DFT results

We ran r2SCAN with HSE06 band edges on N on O's site in Ba3Zr2O7 (I4/mmm) (site 8g at 0 0.5 0.1, in the growth that favours it most) and found that its formation energy with Fermi level in mid gap is 1.46 eV. When interstitial O in SrNb2O6 (P21/c) (in the growth that favours it most) is calculated with r2SCAN with HSE06 band edges (remark: further charges may be stable), the formation energy with Fermi level in mid gap is 2.24 eV. When a substitutional Al impurity at the Ge site in Cs2GeCl6 (Fm-3m, No. 225) (at the chemical potential limit most favorable to the defect) is calculated with r2SCAN+rVV10 with HSE06 band edges, the formation energy with Fermi level in mid gap is 0.88 eV. We ran r2SCAN with HSE06 band edges on a substitutional Ni impurity at the Zn site in HgZnS2 (P-4m2, No. 115) (at the chemical potential limit most favorable to the defect) (remark: further charges may be stable) and found that its formation energy with Fermi level in mid gap is 0.37 eV. When antisite Cd on the Te sublattice in MgCdTe2 (Cm, No. 8) (2a site (0.81, 0, 0.93), most favorable growth conditions for the defect) is calculated with r2SCAN+rVV10 with HSE06 band edges (remark: further charges may be stable), the formation energy with Fermi level in mid gap is 2.86 eV. We ran r2SCAN with HSE06 band edges on a substitutional Ni impurity at the Ti site in PdTiO4 (I41md, No. 109) (μ_i fixed by the host's decomposition phases) (remark: further charges may be stable) and found that its formation energy with Fermi level in mid gap is 0.89 eV. When Al on Zn's site in Cd3ZnTe4 (P-43m) (in the growth that favours it most) is calculated with r2SCAN+rVV10 with HSE06 band edges, the formation energy with Fermi level in mid gap is -0.10 eV. When antisite Si on the Al sublattice in dehydroxylated pyrophyllite (Al2Si4O11) (P-1, No. 2) (at the chemical potential limit most favorable to the defect) is calculated with r2SCAN+rVV10 with HSE06 band edges, the formation energy with Fermi level in mid gap is 0.33 eV. When a substitutional Li impurity at the Be site in Ag2BeSiS4 (I-4, No. 82) (at the chemical potential limit most favorable to the defect) is calculated with r2SCAN with HSE06 band edges, the formation energy with Fermi level in mid gap is -0.30 eV. When a P-site vacancy in Ca5Al2P6 (Pbam, No. 55) (Wyckoff position 4h (0.01, 0.41, 0.5), at the chemical potential limit most favourable to the defect) is calculated with r2SCAN with HSE06 band edges (remark: further charges may be stable), the formation energy with Fermi level in mid gap is 1.20 eV. We ran r2SCAN with HSE06 band edges on a substitutional Cr impurity at the Cu site in CuAlGeS4 (I-4, No. 82) (at the chemical potential limit most favorable to the defect) (remark: further charges may be stable) and found that its formation energy with Fermi level in mid gap is 1.73 eV. We ran r2SCAN+rVV10 with HSE06 band edges on a Br-site vacancy in alpha-TiNBr (μ_i fixed by the host's decomposition phases) (remark: further charges may be stable) and found that its formation energy with Fermi level in mid gap is 0.57 eV.